At the MACE-MPA-0 (machine-learned potential) level, Hf₅Fe₄Ge (P4/mmm) shows a volume of 16.1 Å³ per atom. At the r²SCAN+D3(BJ) level, CaS2C2O6F6 (R-3) (-1.2% biaxial strain in the (0001) plane) (remark: doubtful: the pseudopotential, basis or grid may have caused an error) shows a volume of 14.3 Å³ per atom.